tetragonal BaHCl (space group P4/nmm, No. 129), neutral H interstitial (Hᵢ), 24-atom host supercell, chemical potentials taken from the elemental phases; PBEsol; formation energy: 1.64 eV
hexagonal TiSiC₂ (space group P6₃mc, No. 186); PBE (remark: doubtful: it includes the strain energy of another functional's geometry); ΔH_f: -0.14 eV atom⁻¹
(001)-oriented monoclinic NbHfO₄ surface (space group P2₁/c, No. 14), 10.6 Å thick film; PBE; conduction band minimum below the vacuum level: 3.55 eV
half-Heusler CoZrSb (space group F4̄3m, No. 216), Sn incorporated on the Sb sublattice (Sn_Sb), 1 of 8 replaced; mBJ (remark: doubtful: the moment doesn't fit the electron count, so bands are partly filled on this k-mesh); theoretical largest energy gap near the Fermi level: 0.885 eV; theoretical energy gap between occupied and unoccupied states: 0.000 eV